Calculated properties

compound, symmetry, system, theory, remark, D(E) averaged from about 0.4 eV below to about 0.4 eV above E_F [states/eV per atom]
ordered NbAs0.5P0.5, "Imm2, #44", "neutral niobium monovacancy (next to 2 As and 4 P), biaxial ε_∥ = -0.75% on (001) ≡ {001}_tet, 36 atoms/cell", rev-vdW-DF2, -, 0.451
Ge2Si3C3Sn2, "R3m, #160", "indium-for-germanium substitution (site 2 of 2), with 25% indium", PBEsol, -, 0.133
AuCuSn2, "R3, #146", -, r2SCAN+rVV10, -, 0.318
Zr3Cu2Zn, Fd-3m, -, LDA, -, 1.004
RhPt, "P4/mmm, #123", "neutral boron interstitial, 32 atoms per supercell", PBE, -, 1.569
PaIr3, "P4/mmm, #123", "silver-for-iridium substitution (site 2 of 2), +2.4% biaxial strain in the (001) plane, 1/24 doping", PBEsol, -, 0.557
HfWN2, "P-6m2, #187", "chlorine-for-nitrogen substitution, site fraction 1/18", rev-vdW-DF2, -, 0.271
stannous oxide, -, "indium-for-tin substitution in a sheet, with 5.56% indium", PBEsol, doubtful, 0.087
tetragonal zirconium trialuminide, -, "hafnium-for-zirconium substitution, with 10% hafnium", r²SCAN, -, 0.255
IrO2, P42/mnm, -, LDA, -, 0.484
HfNbAlC, "P-3m1, #164", "neutral hafnium antisite on the niobium site, 32 atoms per supercell", AM05, -, 0.350
Si3C, "R3m, #160", "boron-for-carbon substitution, with 6.25% boron", LDA, -, 0.207
AlB2-type TaB2, P6/mmm, "Nb substituting for Ta, 12.5% Nb", PW91, -, 0.315
Sc3P2, "P4/m, #83", -, r²SCAN, -, 0.773
TiW, "Pm-3m, #221", "neutral titanium monovacancy, 32 atoms per supercell", r²SCAN, -, 0.982
Ti3Sb, Pm-3n, "neutral Sb vacancy, 32-atom cell", PBE, "doubtful: the average over energy may be far from the value at the Fermi level itself, and can even change the other way", 1.536